DFT results

| crystal | space group | case | functional | remark | result |
|---|---|---|---|---|---|
| PtAg3 | Pm-3m, no. 221 | - | r²SCAN | doubtful: the k-mesh, or the interpolation on it, may be too coarse | density of states within about 0.2 eV of the Fermi energy 0.256 states/eV per atom; Fermi-surface average of v_F 9.374 10⁵ m/s |
| Ga3AlBSb5 | R3m, no. 160 | +3% biaxial strain in the (0001) plane, other dimensions held | PBEsol | - | density of states within about 0.2 eV of the Fermi energy 0.054 states/eV per atom; energy relative to the unstrained structure 18.98 meV per atom; mean biaxial stress (tension positive) 3.571 GPa |
| CsKUBr6 | F-43m, no. 216 | - | r²SCAN | doubtful | density of states within about 0.2 eV of the Fermi energy 0.935 states/eV per atom; spin polarization near E_F 100 % |
| TiNbZrS3Se3 | R3 | - | rev-vdW-DF2 | - | density of states within about 0.2 eV of the Fermi energy 0.471 states/eV per atom |